Simulation summary

Task: estimate the r2SCAN meta-GGA result for C$_2$HoKO$_6$ (C2/c, monoclinic).
Answer: bulk modulus B$_0$ 65 GPa

Task: estimate the r2SCAN meta-GGA result for Ca$_{16}$O$_{32}$PtSi$_7$ (Cm, monoclinic).
Answer: volumetric mass density 3.30 g/cm3 and energy of cohesion 6.04 eV/atom